First-principles data

r2SCAN+rVV10 run on MFM capacitor at V = 0 (film: Pca21 Hf₀.₅Zr₀.₅O₂ (001), both electrodes: Mo (110)), N = 8 cation planes, ordered solid solution, bcc Mo coherently strained to the film, abrupt single-domain slab, polarization measured from cubic Fm-3m fluorite, P along bottom→top, one O atom inserted between cation planes 7 and 8 from the bottom, one O per 79 Å² in-plane, neutral cell, planes indexed from the interface the polarization points away from (remark: not checked against measurements; the defect may be spread over several sites) finished: average cation charge from Bader analysis in cation layer 1 = 2.45 e, average cation charge from Bader analysis in cation layer 2 = 2.67 e, average cation charge from Bader analysis in cation layer 3 = 2.67 e, average cation charge from Bader analysis in cation layer 4 = 2.67 e, average cation charge from Bader analysis in cation layer 5 = 2.67 e, average cation charge from Bader analysis in cation layer 6 = 2.67 e
r2SCAN+rVV10 run on MFM capacitor at V = 0 (film: Pca21 Hf₀.₅Zr₀.₅O₂ (001), both electrodes: W (110)), N = 8 cation planes, ordered solid solution, bcc W coherently strained to the film, abrupt single-domain slab, polarization measured from cubic Fm-3m fluorite, P along bottom→top, one H atom inserted between cation planes 7 and 8 from the bottom, one H per 79 Å² in-plane, neutral cell, planes indexed from the interface the polarization points away from (remark: not checked against measurements) finished: average cation charge from Bader analysis in cation layer 1 = 2.44 e, average cation charge from Bader analysis in cation layer 2 = 2.67 e, average cation charge from Bader analysis in cation layer 3 = 2.67 e, average cation charge from Bader analysis in cation layer 4 = 2.67 e, average cation charge from Bader analysis in cation layer 5 = 2.67 e, average cation charge from Bader analysis in cation layer 6 = 2.67 e